Simulation summary

KIn(TeO₃)₂ (#62); HSEsol; formation energy: -1.4 eV per atom
PrPt (#62); PBE+D3; formation energy: -1.0 eV per atom [expt.: PrPt (Cmcm): formation enthalpy -206.9 kJ/mol, or -1.072 eV/atom (298 K, high temperature calorimetry)]
Li₂MoO₃(TeO₃) (#14); MS2; formation energy: -1.9 eV per atom
InTe (Fm-3m); HSE06 hybrid DFT; formation energy: -0.3 eV per atom [expt.: InTe (I4/mcm): formation enthalpy -17.2 kcal/mol (298 K)]